{"formula": "pristine Cu(111)", "case": "O atom (in O2; bonded to O, and to Cu of the surface) of reacted O3 (split into O2 (on Cu) and O (on Cu)), adsorbed at a surface density of 1.14 × 10¹⁴ per cm²", "xc": "r2SCAN on r2SCAN+rVV10 geometries", "remark": "other products may be lower", "ground-state Bader charge of O [e]": -0.48, "O Bader charge (core-hole state, incl. hole charge) [e]": -0.36, "Bader electron gain ΔN of the adsorbate in response to core ionization (overestimates the transferred charge)": 0.77}
{"formula": "gaseous trifluoroacetylacetone (enol) (Htfac)", "case": "O atom (bonded to H and C; donating an H bond to O), isolated molecule", "xc": "r2SCAN on r2SCAN+rVV10 geometries", "ground-state Bader charge of O [e]": -1.22, "O Bader charge (core-hole state, incl. hole charge) [e]": -0.72}